Ba₂WMoO₈ [I4̄, No. 82]
functional: DFT-r2SCAN
mean phonon frequency ⟨ω⟩ for Ba atoms: 100 cm⁻¹
mean phonon frequency ⟨ω⟩ for W atoms: 191 cm⁻¹
mean phonon frequency ⟨ω⟩ for Mo atoms: 288 cm⁻¹
mean phonon frequency ⟨ω⟩ for O atoms: 427 cm⁻¹

half-Heusler MgPdSb [F4̄3m, No. 216]
functional: DFT-r2SCAN
mean phonon frequency ⟨ω⟩ for Mg atoms: 212 cm⁻¹
mean phonon frequency ⟨ω⟩ for Pd atoms: 118 cm⁻¹
mean phonon frequency ⟨ω⟩ for Sb atoms: 121 cm⁻¹

Hf2Se3S3 [Pm], electrons
functional: HSE06 with spin–orbit coupling
(S²σ/τ)_max at T = 300 K: 26 ×10¹⁰ W/(m K² s)
(S²σ/τ)_max at T = 600 K: 59 ×10¹⁰ W/(m K² s)
(S²σ/τ)_max at T = 900 K: 87 ×10¹⁰ W/(m K² s)

Zn2Fe3RhO8 [R-3m]
functional: r²SCAN+U
mean phonon frequency ⟨ω⟩ for Zn atoms: 184 cm⁻¹
mean phonon frequency ⟨ω⟩ for Fe atoms: 244 cm⁻¹
mean phonon frequency ⟨ω⟩ for Rh atoms: 248 cm⁻¹
mean phonon frequency ⟨ω⟩ for O atoms: 459 cm⁻¹